Simulation summary

Sc6In2O [Fm-3m] / DFT (r2SCAN) / first-step mass gain due to Mg uptake 18.9 %
Ir1 Y1 Zn1 [P-62m] / DFT (r2SCAN) / first-step mass gain due to Mg uptake 8.4 %
Sc6Tl2O [Fm-3m] / DFT (r2SCAN) / first-step mass gain due to Mg uptake 3.5 %
In2 N1 Zr6 [Fm-3m] / DFT (r2SCAN) / first-step mass gain due to Mg uptake 12.3 %
B3 Ho1 [Pmc21] / DFT (r2SCAN) / first-step mass gain due to Mg uptake 36.9 %
Al2 O1 Sc6 [Fm-3m] / DFT (r2SCAN) / first-step mass gain due to Mg uptake 14.3 %
Cu2 O1 Ti2 Y2 [I4/mmm] / DFT (r2SCAN) / first-step mass gain due to Mg uptake 3.9 %